Simulation summary

## K2PtCl4 (P4/mmm)
PET-OMat-S+D3(BJ) (machine-learned potential) results
enthalpy of formation: -1.57 eV per atom
lab value: formation enthalpy -254.7 kcal/mol, or -1.578 eV/atom (298 K)

## Sn2TiSe3Te3 (P3m1)
r²SCAN+rVV10 results
remark: doubtful: it includes the strain energy of another functional's geometry
enthalpy of formation: -0.49 eV per atom

## CaIn2AsP (P63mc)
DFT (PBE) results
enthalpy of formation: -0.61 eV per atom

## Pb3SnNb2O9 (P-3m1)
SevenNet-l3i5 (machine-learned potential) results
enthalpy of formation: -1.74 eV per atom